Simulation summary

Calculations on a free-standing [2-1-10] nanowire (d = 0.58 nm) of molybdenum phosphide (space group P-6m2, hexagonal) (6 atoms per repeat, as Mo3P3, 300 K, current along the wire) with PBEsol + non-self-consistent spin-orbit coupling on rescaled r2SCAN geometries (remark: not checked against measurements; functionals differ widely on its moments; its moments gain little, and may vanish with more k-points) yield a ballistic Landauer conductance of 3.89 G₀, a Sharvin conductance per unit area of 1.14 ×10¹⁵ S/m², an area-normalized ballistic conductance relative to bulk of 1.82 and a conductivity normalised by its bulk value at the same constant τ of 1.40.
Calculations on a free-standing [100] nanowire (d = 1.68 nm) of iridium (space group Fm-3m, cubic) (60 atoms per repeat, 300 K, current along the wire) with PBEsol on rescaled r2SCAN geometries (remark: not checked against measurements; the k-mesh may miscount a channel) yield a ballistic Landauer conductance of 22.7 G₀, a Sharvin conductance per unit area of 0.796 ×10¹⁵ S/m², an area-normalized ballistic conductance relative to bulk of 0.387 and a conductivity normalised by its bulk value at the same constant τ of 0.190.
Calculations on a free-standing [110] nanowire (d = 1.21 nm) of titanium nitride (space group Fm-3m, cubic) (36 atoms per repeat, as Ti18N18, 300 K, current along the wire) with r2SCAN (remark: not checked against measurements; magnetic here, unlike the bulk, perhaps spuriously) yield a ballistic conductance at -0.2 eV relative to the Fermi level of 4.44 G₀, a ballistic conductance at -0.1 eV relative to the Fermi level of 2.92 G₀, a ballistic conductance at +0.1 eV relative to the Fermi level of 4.12 G₀ and a ballistic conductance at +0.2 eV relative to the Fermi level of 5.86 G₀.
With RPBE on rescaled r2SCAN geometries, we obtain for a free-standing [110] nanowire (d = 1 nm) of aluminum (space group Fm-3m, cubic) (14 atoms per repeat, 300 K, current along the wire) (remark: not checked against measurements) a ballistic conductance at -0.2 eV relative to the Fermi level of 16.7 G₀, a ballistic conductance at -0.1 eV relative to the Fermi level of 16.9 G₀, a ballistic conductance at +0.1 eV relative to the Fermi level of 16.5 G₀ and a ballistic conductance at +0.2 eV relative to the Fermi level of 17.9 G₀.
Calculations on a free-standing [111] nanowire (d = 0.47 nm) of silver (space group Fm-3m, cubic) (7 atoms per repeat, 300 K, current along the wire) with PBEsol + non-self-consistent spin-orbit coupling on rescaled r2SCAN geometries (remark: not checked against measurements; run without spin, though it may be magnetic) yield a ballistic conductance at -0.2 eV relative to the Fermi level of 2.06 G₀, a ballistic conductance at -0.1 eV relative to the Fermi level of 2.00 G₀, a ballistic conductance at +0.1 eV relative to the Fermi level of 1.01 G₀ and a ballistic conductance at +0.2 eV relative to the Fermi level of 0.343 G₀.
With PBEsol + non-self-consistent spin-orbit coupling on rescaled r2SCAN geometries, we obtain for a free-standing [100] nanowire (d = 0.43 nm) of rhodium silicide (space group Pnma, orthorhombic) (6 atoms per repeat, as Rh3Si3, 300 K, current along the wire) (remark: not checked against measurements; partly reconstructed from the ideal cut) a ballistic Landauer conductance of 1.00 G₀, a Sharvin conductance per unit area of 0.528 ×10¹⁵ S/m², an area-normalized ballistic conductance relative to bulk of 4.48 and a conductivity normalised by its bulk value at the same constant τ of 11.7.
Calculations on a free-standing [110] nanowire (d = 0.55 nm) of gold (space group Fm-3m, cubic) (4 atoms per repeat, 300 K, current along the wire) with PBEsol on rescaled r2SCAN geometries (remark: not checked against measurements) yield a ballistic conductance at -0.2 eV relative to the Fermi level of 2.95 G₀, a ballistic conductance at -0.1 eV relative to the Fermi level of 3.00 G₀, a ballistic conductance at +0.1 eV relative to the Fermi level of 3.00 G₀ and a ballistic conductance at +0.2 eV relative to the Fermi level of 3.03 G₀.